Calculated properties

At the optB88-vdW//rev-vdW-DF2 level, the reaction TaCp(CO)4(g) + 4 SiH2I2(g) → TaSi2(s) + 2 SiI4(g) + 5/2 C2H4(g) + 4 CO(g) + 3/2 H2(g) (remark: this method missed its lab check, putting depositions too far uphill) shows a reaction energy (electronic) of 2.41 eV, a ΔG at 200 °C with each gas at 1 bar of -0.66 eV, a ΔG at 300 °C with each gas at 1 bar of -1.29 eV and a ΔG at 400 °C with each gas at 1 bar of -1.92 eV.
At the optB88-vdW//rev-vdW-DF2 level, the reaction Ru(cod)(CO)3(g) + 8 (CH3)2NNH2(g) → Ru(s) + 8 CH3NCH2(g) + 8 HCN(g) + 3 CO(g) + 14 H2(g) (cod: 1,5-cyclooctadiene) (remark: this method missed its lab check, putting depositions too far uphill) shows a reaction energy (electronic) of 16.50 eV, a ΔG at 200 °C with each gas at 1 bar of -4.52 eV, a ΔG at 300 °C with each gas at 1 bar of -8.02 eV and a ΔG at 400 °C with each gas at 1 bar of -11.55 eV.
According to rev-vdW-DF2, the reaction MoO2Br2(g) + 2 NH3(g) → Mo(s) + N2(g) + 2 HBr(g) + 2 H2O(g) (remark: this method missed its lab check, putting depositions too far uphill) has a reaction energy (electronic) of 2.32 eV, a ΔG at 200 °C with each gas at 1 bar of 0.80 eV, a ΔG at 300 °C with each gas at 1 bar of 0.54 eV and a ΔG at 400 °C with each gas at 1 bar of 0.28 eV.
According to rev-vdW-DF2, the reaction NiCp2(g) + 3 SiH2I2(g) → NiSi2(s) + SiI2(g) + 5 C2H2(g) + 2 H2(g) + 2 HI(g) + 2 I(g) (remark: this method missed its lab check, putting depositions too far uphill) has a reaction energy (electronic) of 14.34 eV, a ΔG at 200 °C with each gas at 1 bar of 8.46 eV, a ΔG at 300 °C with each gas at 1 bar of 7.35 eV and a ΔG at 400 °C with each gas at 1 bar of 6.24 eV.
At the optB88-vdW//rev-vdW-DF2 level, the reaction IrCp(CO)2(g) + 9/4 H2(g) → Ir(s) + 3/4 CpH(g) + 2 CO(g) + 5/4 CH4(g) (remark: this method missed its lab check, putting depositions too far uphill) shows a reaction energy (electronic) of -0.38 eV, a ΔG at 200 °C with each gas at 1 bar of -0.84 eV, a ΔG at 300 °C with each gas at 1 bar of -0.99 eV and a ΔG at 400 °C with each gas at 1 bar of -1.12 eV.
At the optB88-vdW//rev-vdW-DF2 level, the reaction 3 Al3Ti(s) + Ti(N(CH3)2)2Cl2(g) → 2/3 AlCl3(s) + 2 AlN(s) + 4 TiC(s) + 19/3 Al(s) + 6 H2(g) (remark: this method missed its lab check, putting depositions too far uphill) shows a reaction energy (electronic) of -6.76 eV, a ΔG at 200 °C with each gas at 1 bar of -10.32 eV, a ΔG at 300 °C with each gas at 1 bar of -10.78 eV and a ΔG at 400 °C with each gas at 1 bar of -11.26 eV.
At the RPBE//rev-vdW-DF2 level, the reaction Rh(cod)Cp(g) + 13/2 N2H4(g) → Rh(s) + 13 HCN(g) + 15 H2(g) (cod: 1,5-cyclooctadiene) (remark: this method missed its lab check, putting depositions too far uphill) shows a reaction energy (electronic) of 12.69 eV, a ΔG at 200 °C with each gas at 1 bar of -5.44 eV, a ΔG at 300 °C with each gas at 1 bar of -8.36 eV and a ΔG at 400 °C with each gas at 1 bar of -11.32 eV.
At the RPBE//rev-vdW-DF2 level, the reaction Co(acac)3(g) + 15/2 H2(g) → Co(s) + 6 CO(g) + 9 CH4(g) (acac: acetylacetonate) (remark: this method missed its lab check, putting depositions too far uphill) shows a reaction energy (electronic) of -2.83 eV, a ΔG at 200 °C with each gas at 1 bar of -8.01 eV, a ΔG at 300 °C with each gas at 1 bar of -9.15 eV and a ΔG at 400 °C with each gas at 1 bar of -10.25 eV.
At the rev-vdW-DF2 level, the reaction 12 Al(CH3)2Cl(g) + ScI3(g) → Al3Sc(s) + 6 Al(CH3)Cl2(g) + 3 AlI(g) + 18 CH3(g) (remark: this method missed its lab check, putting depositions too far uphill) shows a reaction energy (electronic) of 36.93 eV, a ΔG at 200 °C with each gas at 1 bar of 26.74 eV, a ΔG at 300 °C with each gas at 1 bar of 24.96 eV and a ΔG at 400 °C with each gas at 1 bar of 23.20 eV.
According to rev-vdW-DF2, the reaction 3 Mo(s) + HCOOH(g) → Mo2C(s) + MoO2(s) + H2(g) (remark: not checked against measurements) has a reaction energy (electronic) of -2.92 eV, a ΔG at 200 °C with each gas at 1 bar of -2.76 eV, a ΔG at 300 °C with each gas at 1 bar of -2.68 eV and a ΔG at 400 °C with each gas at 1 bar of -2.61 eV.
At the optB88-vdW//rev-vdW-DF2 level, the deposition of W(s) from WF6(g) and 3/2 SiH2Cl2(g), releasing 3/2 SiF4(g) and 3 HCl(g) (remark: this method missed its lab check, putting depositions too far uphill) shows a reaction energy (electronic) of -2.33 eV, a ΔG at 200 °C with each gas at 1 bar of -3.50 eV, a ΔG at 300 °C with each gas at 1 bar of -3.73 eV and a ΔG at 400 °C with each gas at 1 bar of -3.97 eV.
At the RPBE//rev-vdW-DF2 level, the reaction 10 Al3Ti(s) + Ti(N(CH3)2)3Cp(g) → 3 AlN(s) + 11 TiC(s) + 27 Al(s) + 23/2 H2(g) (remark: this method missed its lab check, putting depositions too far uphill) shows a reaction energy (electronic) of -4.53 eV, a ΔG at 200 °C with each gas at 1 bar of -13.14 eV, a ΔG at 300 °C with each gas at 1 bar of -14.36 eV and a ΔG at 400 °C with each gas at 1 bar of -15.60 eV.
At the optB88-vdW//rev-vdW-DF2 level, the reaction Co(tmeda)Cl2(g) + 3 SiH4(g) → CoSi2(s) + tmeda(g) + SiCl2(g) + 6 H2(g) (tmeda: tetramethylethylenediamine) (remark: this method missed its lab check, putting depositions too far uphill) shows a reaction energy (electronic) of -0.83 eV, a ΔG at 200 °C with each gas at 1 bar of -3.30 eV, a ΔG at 300 °C with each gas at 1 bar of -3.75 eV and a ΔG at 400 °C with each gas at 1 bar of -4.21 eV.
At the optB88-vdW//rev-vdW-DF2 level, the reaction Co(acac)2(g) + 2 Al(CH3)2Cl(g) → CoAl(s) + 1/2 AlCl3(g) + 1/2 AlCl(g) + 7/2 C2H4(g) + 4 CO(g) + 3 CH4(g) (acac: acetylacetonate) (remark: this method missed its lab check, putting depositions too far uphill) shows a reaction energy (electronic) of 5.05 eV, a ΔG at 200 °C with each gas at 1 bar of -1.15 eV, a ΔG at 300 °C with each gas at 1 bar of -2.32 eV and a ΔG at 400 °C with each gas at 1 bar of -3.47 eV.
At the r2SCAN+rVV10//rev-vdW-DF2 level, the reaction Rh(C2H4)2Cp(g) + AlCl3(g) + 2 H2(g) → RhAl(s) + CpH(g) + 2 C2H4(g) + 3 HCl(g) (remark: this method missed its lab check, putting depositions too far uphill) shows a reaction energy (electronic) of 1.29 eV, a ΔG at 200 °C with each gas at 1 bar of -0.22 eV, a ΔG at 300 °C with each gas at 1 bar of -0.54 eV and a ΔG at 400 °C with each gas at 1 bar of -0.84 eV.
According to rev-vdW-DF2, the reaction 2 IrSi(s) + SiH2I2(g) → 1/2 Ir4Si5(s) + 1/2 SiI4(g) + H2(g) (remark: not checked against measurements) has a reaction energy (electronic) of -0.35 eV, a ΔG at 200 °C with each gas at 1 bar of -0.48 eV, a ΔG at 300 °C with each gas at 1 bar of -0.50 eV and a ΔG at 400 °C with each gas at 1 bar of -0.52 eV.
At the RPBE//rev-vdW-DF2 level, the reaction 3 Ni(iPr-dad)2(g) + 1/2 [AlCl3]2(g) → Ni3Al(s) + 6 CH3CCH(g) + 9 C2H2(g) + 12 HCN(g) + 39/2 H2(g) + 3 HCl(g) (iPr-dad: 1,4-diisopropyl-1,4-diazabutadiene) (remark: this method missed its lab check, putting depositions too far uphill) shows a reaction energy (electronic) of 52.22 eV, a ΔG at 200 °C with each gas at 1 bar of 11.80 eV, a ΔG at 300 °C with each gas at 1 bar of 4.82 eV and a ΔG at 400 °C with each gas at 1 bar of -2.21 eV.
At the RPBE//rev-vdW-DF2 level, the reaction 2 Ni(CH2CHCH2)2(g) + 4 SiHCl3(g) → Ni2Si(s) + 3 SiCl4(g) + 4 CH3CHCH2(g) (remark: this method missed its lab check, putting depositions too far uphill) shows a reaction energy (electronic) of -4.61 eV, a ΔG at 200 °C with each gas at 1 bar of -5.05 eV, a ΔG at 300 °C with each gas at 1 bar of -5.20 eV and a ΔG at 400 °C with each gas at 1 bar of -5.34 eV.
According to rev-vdW-DF2, the reaction 1.321 MoSi2(s) + MoCl5(g) → 0.4643 Mo5Si3(s) + 5/4 SiCl4(g) (remark: this method missed its lab check, putting depositions too far uphill) has a reaction energy (electronic) of -2.58 eV, a ΔG at 200 °C with each gas at 1 bar of -2.65 eV, a ΔG at 300 °C with each gas at 1 bar of -2.66 eV and a ΔG at 400 °C with each gas at 1 bar of -2.68 eV.
According to optB88-vdW//rev-vdW-DF2, the reaction 3 MoCl4(g) + 7/2 SiH2I2(g) → Mo3Si(s) + 5/2 SiCl2(g) + 7 HCl(g) + 7 I(g) (remark: this method missed its lab check, putting depositions too far uphill) has a reaction energy (electronic) of 12.90 eV, a ΔG at 200 °C with each gas at 1 bar of 7.58 eV, a ΔG at 300 °C with each gas at 1 bar of 6.49 eV and a ΔG at 400 °C with each gas at 1 bar of 5.42 eV.
At the r2SCAN+rVV10//rev-vdW-DF2 level, the reaction 5 TaF5(g) + 7/2 H2(g) + 6 NH3(g) → Ta5N6(s) + 25 HF(g) (remark: this method missed its lab check, putting depositions too far uphill) shows a reaction energy (electronic) of 18.97 eV, a ΔG at 200 °C with each gas at 1 bar of 12.75 eV, a ΔG at 300 °C with each gas at 1 bar of 11.51 eV and a ΔG at 400 °C with each gas at 1 bar of 10.25 eV.
According to RPBE//rev-vdW-DF2, the reaction 2 Ru(C6H6)(chd)(g) + 3 SiH2I2(g) → Ru2Si3(s) + 4 C6H6(g) + 5 H2(g) + 3 I2(g) (chd: 1,3-cyclohexadiene) (remark: this method missed its lab check, putting depositions too far uphill) has a reaction energy (electronic) of -1.75 eV, a ΔG at 200 °C with each gas at 1 bar of -6.27 eV, a ΔG at 300 °C with each gas at 1 bar of -7.09 eV and a ΔG at 400 °C with each gas at 1 bar of -7.90 eV.
According to RPBE//rev-vdW-DF2, the reaction 2 RhH(PF3)4(g) + 9 Al(CH3)3(g) + 7/2 H2(g) → Rh2Al9(s) + 8 PF3(g) + 18 CH3(g) + 9 CH4(g) (remark: this method missed its lab check, putting depositions too far uphill) has a reaction energy (electronic) of 21.44 eV, a ΔG at 200 °C with each gas at 1 bar of 7.68 eV, a ΔG at 300 °C with each gas at 1 bar of 5.08 eV and a ΔG at 400 °C with each gas at 1 bar of 2.55 eV.
At the rev-vdW-DF2 level, the reaction RuH2(PF3)4(g) + 18 Al(CH3CH(CH2)CH3)3(g) → RuAl6(s) + 12 Al(CH3CH(CH2)CH3)2F(g) + 8 CH3CH(CH3)CH3(g) + 22 CH3C(CH2)CH3(g) + 2 H2(g) + 4 PH3(g) (remark: this method missed its lab check, putting depositions too far uphill) shows a reaction energy (electronic) of -1.80 eV, a ΔG at 200 °C with each gas at 1 bar of -26.64 eV, a ΔG at 300 °C with each gas at 1 bar of -31.31 eV and a ΔG at 400 °C with each gas at 1 bar of -35.93 eV.
At the RPBE//rev-vdW-DF2 level, the reaction 5 CoSi(s) + Co(CO)4(g) → 3 Co2Si(s) + 2 SiO2(s) + 4 C(s) (remark: this method missed its lab check, putting depositions too far uphill) shows a reaction energy (electronic) of -7.82 eV, a ΔG at 200 °C with each gas at 1 bar of -6.01 eV, a ΔG at 300 °C with each gas at 1 bar of -5.66 eV and a ΔG at 400 °C with each gas at 1 bar of -5.31 eV.
According to RPBE//rev-vdW-DF2, the reaction Ir(CH2CHCH2)3(g) + AlI3(g) + 3/2 H2(g) → IrAl(s) + 3 CH3CHCH2(g) + 3/2 I2(g) (remark: this method missed its lab check, putting depositions too far uphill) has a reaction energy (electronic) of -1.69 eV, a ΔG at 200 °C with each gas at 1 bar of -2.56 eV, a ΔG at 300 °C with each gas at 1 bar of -2.78 eV and a ΔG at 400 °C with each gas at 1 bar of -2.99 eV.
According to RPBE//rev-vdW-DF2, the reaction Ti(CH3CH(CH3)O)4(g) + Si2Cl6(g) + H2(g) → TiSi2(s) + 4 CH3C(CH3)O(g) + 6 HCl(g) (remark: this method missed its lab check, putting depositions too far uphill) has a reaction energy (electronic) of 8.40 eV, a ΔG at 200 °C with each gas at 1 bar of 2.50 eV, a ΔG at 300 °C with each gas at 1 bar of 1.42 eV and a ΔG at 400 °C with each gas at 1 bar of 0.34 eV.
At the rev-vdW-DF2 level, the reaction 2 Ir(C2H4)2Cp(g) + 9 AlH3(N(CH3)3)(g) → Ir2Al9(s) + 2 CpH(g) + 9 N(CH3)3(g) + 4 C2H4(g) + 25/2 H2(g) (remark: this method missed its lab check, putting depositions too far uphill) shows a reaction energy (electronic) of -5.71 eV, a ΔG at 200 °C with each gas at 1 bar of -16.27 eV, a ΔG at 300 °C with each gas at 1 bar of -18.33 eV and a ΔG at 400 °C with each gas at 1 bar of -20.40 eV.
According to r2SCAN+rVV10//rev-vdW-DF2, the reaction Nb(CH3)3Cl2(g) + 7 SiH4(g) → NbSi2(s) + 3 SiH3CH3(g) + 2 SiH3Cl(g) + 13/2 H2(g) (remark: this method missed its lab check, putting depositions too far uphill) has a reaction energy (electronic) of -3.98 eV, a ΔG at 200 °C with each gas at 1 bar of -5.76 eV, a ΔG at 300 °C with each gas at 1 bar of -6.11 eV and a ΔG at 400 °C with each gas at 1 bar of -6.47 eV.
According to r2SCAN+rVV10//rev-vdW-DF2, the net ALD reaction W(C6H6)2(g) + 2 SiH4(g) → WSi2(s) + 4 H2(g) + 6 C2H2(g) (remark: this method missed its lab check, putting depositions too far uphill) has a reaction energy (electronic) of 10.96 eV, a ΔG at 200 °C with each gas at 1 bar of 5.19 eV, a ΔG at 300 °C with each gas at 1 bar of 4.12 eV and a ΔG at 400 °C with each gas at 1 bar of 3.03 eV.
According to RPBE//rev-vdW-DF2, the reaction Ti(CH3)Cl3(g) + 4 Al(CH3)3(g) + 7/2 H2(g) → TiAl(s) + 3 Al(CH3)2Cl(g) + 7 CH4(g) (remark: this method missed its lab check, putting depositions too far uphill) has a reaction energy (electronic) of -5.65 eV, a ΔG at 200 °C with each gas at 1 bar of -5.37 eV, a ΔG at 300 °C with each gas at 1 bar of -5.44 eV and a ΔG at 400 °C with each gas at 1 bar of -5.49 eV.
According to optB88-vdW//rev-vdW-DF2, the reaction 13/3 TiSi2(s) + Ti(CH3CH(CH3)O)4(g) → 2 SiO2(s) + 20/3 SiC(s) + 16/3 TiC(s) + 14 H2(g) (remark: this method missed its lab check, putting depositions too far uphill) has a reaction energy (electronic) of -8.14 eV, a ΔG at 200 °C with each gas at 1 bar of -17.47 eV, a ΔG at 300 °C with each gas at 1 bar of -18.76 eV and a ΔG at 400 °C with each gas at 1 bar of -20.08 eV.